Computed values

Formula	Case	Method	Remark	Result
bare monoclinic ZrO<sub>2</sub>(-111) substrate	ordered monolayer of C6H6O (R-OH → RO* + H*, R = phenyl, H* on a surface anion), 4.51 molecules per nm², 2 per cell	r2SCAN+rVV10 on rev-vdW-DF2 geometries	this kind of calculation missed its lab check; such changes were mostly too negative	ΔWF upon coating (vacuum-level offset, band bending not included) -0.40 eV
pristine (110) surface of rutile SnO<sub>2</sub>	ordered monolayer of the carboxylic acid C7HF5O2 (R-COOH → RCOO* + H*, R = pentafluorophenyl, H* on a surface anion), 1.86 molecules per nm², 2 per cell	rev-vdW-DF2	this kind of calculation missed its lab check; sensitive to the slab's thickness; such changes were mostly too negative	ΔWF upon coating (vacuum-level offset, band bending not included) -1.06 eV
bare Co(0001) substrate	ordered monolayer of the phosphonic acid C12H11O3P (R-PO(OH)2 → RPO3H* + ½ H2, R = biphenyl-4-yl), 3.17 molecules per nm², 1 per cell	rev-vdW-DF2	this kind of calculation missed its lab check; such changes were mostly too negative	ΔWF upon coating -1.58 eV
bare Al(111) substrate	ordered monolayer of the phosphonic acid C12H27O3P (R-PO(OH)2 → RPO3* + H2, R = dodecyl), 3.63 molecules per nm², 1 per cell	BEEF-vdW on rev-vdW-DF2 geometries	this kind of calculation missed its lab check; such changes were mostly too negative; a thicker slab binds a little more weakly	ΔWF upon coating -1.04 eV
bare tetragonal SrTiO3(001), SrO-ended	ordered monolayer of the sulfonic acid C18H38O3S (R-SO3H → RSO3* + H*, R = octadecyl, H* on a surface anion), 4.95 molecules per nm², 3 per cell	r2SCAN+rVV10 on rev-vdW-DF2 geometries	this kind of calculation missed its lab check; such changes were mostly too negative	ΔWF upon coating (vacuum-level offset, band bending not included) 2.16 eV
unmodified ZrN (100) surface	ordered monolayer of the carboxylic acid C13H26O2 (R-COOH → RCOO* + ½ H2, R = dodecyl), 4.77 molecules per nm², 1 per cell	rev-vdW-DF2	this kind of calculation missed its lab check; such changes were mostly too negative	ΔWF upon coating 0.14 eV
bare Ti(0001) substrate	ordered monolayer of the amine C8H19N (R-NH2 → RNH2*, R = octyl), 3.85 molecules per nm², 2 per cell	r2SCAN+rVV10 on rev-vdW-DF2 geometries	this kind of calculation missed its lab check; r2SCAN+rVV10's magnetism here may be an artefact; such changes were mostly too negative; without spin, though the layer may be magnetic	ΔWF upon coating -2.63 eV
bare Ag(111) substrate	ordered monolayer of the carboxylic acid C3H6O2 (R-COOH → RCOO* + ½ H2, R = ethyl), 3.97 molecules per nm², 2 per cell	r2SCAN+rVV10 on rev-vdW-DF2 geometries	this kind of calculation missed its lab check; such changes were mostly too negative	ΔWF upon coating -0.41 eV